We ran r²SCAN on the Mo-Co compound Mo₄Co₃ (P6/mmm) and found that its stiffness matrix element C33 is 594.1 GPa, its stiffness matrix element C44 is 120.3 GPa, its ν (Hill average) is 0.313, its polycrystalline longitudinal sound velocity is 6.637 km s⁻¹, its polycrystalline transverse sound velocity is 3.461 km s⁻¹ and its Debye temperature Θ_D from the average sound velocity is 488.9 K.
When the Li-Zn-Ag compound Li₃Zn₅Ag₆ (Amm2) is calculated with revTPSS, the calculated band gap E_g is 0.00 eV.